Calculated properties

an isolated pair of neutral Lu and Hg atoms (lowest electronic state found, head-on collision, by centre-of-mass energy) was studied in scalar-relativistic LDA (remark: not checked against measurements), where its r$_{min}$(E = 1 eV) equals 2.232 Å, its r$_{min}$(E = 3 eV) equals 2.061 Å, its r$_{min}$(E = 10 eV) equals 1.802 Å, its r$_{min}$(E = 30 eV) equals 1.536 Å, its r$_{min}$(E = 100 eV) equals 1.246 Å and its r$_{min}$(E = 300 eV) equals 1.003 Å.
Within scalar-relativistic ωB97M-V, an isolated pair of neutral Os and Hg atoms (lowest electronic state found, head-on collision, by centre-of-mass energy) (remark: not checked against measurements; lacks spin-orbit coupling, which matters here) is found to have a r$_{min}$(E = 1 eV) of 2.309 Å, a r$_{min}$(E = 3 eV) of 2.106 Å, a r$_{min}$(E = 10 eV) of 1.842 Å, a r$_{min}$(E = 30 eV) of 1.574 Å and a r$_{min}$(E = 100 eV) of 1.276 Å.
the isolated neutral Fe–W diatomic system (lowest electronic state found, head-on collision, by centre-of-mass energy) was studied in scalar-relativistic CCSD(T) (remark: not checked against measurements; lacks spin-orbit coupling, which matters here; a point of its curve is missing), where its r$_{min}$(E = 1 eV) equals 1.644 Å.